First-principles data

PBE0 gives ordered Zn₀.₅Hg₀.₅S (P3m1, trigonal) a volume of 23 Å³/atom.

SCAN+rVV10 predicts that Hf₃PbC (Cmcm, orthorhombic) (remark: doubtful: it includes the strain energy of another functional's geometry) has a formation energy of -0.6 eV/atom.

PBEsol gives MgPt2Zn (P4/mmm) a resistivity at 300 K of 4 μΩ cm.

TM gives ScRh₂NiB (P4/mmm, tetragonal) ((110) biaxial strain, ε = +1.5%) a volume of 13 Å³/atom.

r2SCAN gives Mg₂ScCu (F4̄3m, cubic) a density of states within about 0.2 eV of the Fermi level of 0.545 states/eV per atom, a mean Fermi velocity of 4.180 10⁵ m/s, a Drude plasma energy (mean over directions) of 3.850 eV and a resistivity times mean free path, ρλ (mean over directions) of 16.39 10⁻¹⁶ Ω m².

sX-LDA gives CsKPdC₂ (P3m1, trigonal) an electron effective mass of 0.65 m_e.

vdW-DF-cx gives NaCuS (P63/mmc) a calculated smallest direct gap of 0.569 eV.

PBEsol predicts that Hg₃NBr₃ (Pm, monoclinic) (constrained to the Hg₃NI₃ lattice) (remark: without LO-TO splitting) has a highest zone-center phonon of 546 cm-1.

PBEsol predicts that InGaAl4P2Sb4 (Cm) (remark: doubtful) has a static dielectric constant of 14.

PET-OMAD-S (machine-learned potential) predicts that ZrTiAu (Imma, orthorhombic) has a volume of 18 Å³/atom.

PBEsol gives MoB₃ (R3̄m, rhombohedral) ((0001) biaxial strain, ε = +2.4%) a calculated band gap of 0.0 eV.

PET-OMat-S (machine-learned potential) predicts that Au2CuSiTe4 (I-4) has a lowest optical phonon at the zone centre (negative if imaginary) of 30.18 cm⁻¹.

optB86b-vdW gives Fr₂AsOCl₄F (I4mm, tetragonal) (remark: doubtful: it includes the strain energy of another functional's geometry) a formation energy of -1.6 eV/atom.

HSE06 predicts that PdNiGe (P4/nmm) (-1% uniaxial strain along [001]) has a volume of 13 Å³/atom.

r2SCAN predicts that AgCuF₆ (R3̄, rhombohedral) has a formation energy of -1.4 eV/atom.

HSE06 gives AlB2-type ScZn₂ ((0001) biaxial strain, ε = -3%) a volume of 17 Å³/atom.

DSH gives Rb₂SeCl₆ (Fm3̄m, cubic) a calculated smallest direct gap of 4.558 eV.

r2SCAN predicts that Y₂RhPd (Fm3̄m, cubic) has a lattice constant a of 6.915 Å, a density of 7.776 g/cm³ and a mean distance to the nearest neighbour of 2.994 Å.

PET-OMat-S (machine-learned potential) gives In₂AlN₃ (P3̄m1, trigonal) (9 GPa) a mean lattice thermal conductivity at 300 K of 9.552 W/(m K), a lattice thermal conductivity across the c axis at 300 K of 9.531 W/(m K), a lattice thermal conductivity along the c axis at 300 K of 9.593 W/(m K) and a mean lattice thermal conductivity at 300 K with a single isotope of each element of 9.561 W/(m K).

PBEsol gives Cs₅CuSb₂ (R3̄m, rhombohedral) a bulk modulus of 14 GPa.

PBEsol gives NaCeS₂ (R3̄m, rhombohedral) a largest spin moment on one atom of 0.885 μB.

MACE-MPA-0 (machine-learned potential) gives ScAgSSe (Cm, monoclinic) (biaxially strained by -3% in the (010) plane, cell otherwise fixed) (remark: without LO-TO splitting) a highest zone-center phonon of 296 cm-1.

HSE06 gives CsK₂InCl₆ (R3, rhombohedral) (biaxially strained by +2% in the (0001) plane, cell otherwise fixed) a calculated band gap of 5.2 eV.

r2SCAN predicts that GaAlB2Sb4 (Amm2) has a lowest optical phonon at the zone centre (negative if imaginary) of 56.30 cm⁻¹.